Simulation summary

PET-OMat-S (machine-learned potential) predicts that ordered MnS0.25Se0.75 [Amm2] (remark: not the ground state) has a bulk modulus of 46 GPa.
PET-OMat-S (machine-learned potential) predicts that Mn5Al6 [Immm] has a bulk modulus of 108 GPa.
EAM (force field) predicts that TiMoNiCo5 [Pmm2] has a bulk modulus of 148 GPa.
DFT (PBEsol) predicts that MnCuGa2 [P4/mmm] has a bulk modulus of 135 GPa.
SevenNet-0+D3(BJ) (machine-learned potential) predicts that LuGaO3 [Imma] has a bulk modulus of 180 GPa.
DFT (PBEsol) predicts that HfSnO4 [Cmmm] has a bulk modulus of 209 GPa.
MACE-MPA-0 (machine-learned potential) predicts that YGeTeO6 [P312] has a bulk modulus of 130 GPa.
PET-OMAD-S (machine-learned potential) predicts that GaAl4AsSb4 [R3m] has a bulk modulus of 52 GPa.
HSE12s gives Ti5Rh3 [Im-3m] a bulk modulus of 193 GPa.
vdW-DF3-opt2 gives Ba3Mg2Cu2Bi4 [P-3m1] a bulk modulus of 39 GPa.
PET-MAD-S 1.6 (machine-learned potential) gives ZrTi6Sn4 [R-3m] a bulk modulus of 108 GPa.
SevenNet-l3i5 (machine-learned potential) predicts that RuIr4Ni [Amm2] has a bulk modulus of 301 GPa.